HSE06 with spin-orbit coupling run on ordered SnTe0.75Se0.25 [P2/c, no. 13] finished: HSE06 direct–fundamental gap difference including SOC = 0.03 eV, HSE06 band gap reduction due to spin-orbit coupling = -0.14 eV
HSE06 with spin-orbit coupling run on CaO4Y2 [Pnma, no. 62] finished: HSE06 direct–fundamental gap difference including SOC = 0.00 eV, HSE06 band gap reduction due to spin-orbit coupling = 0.00 eV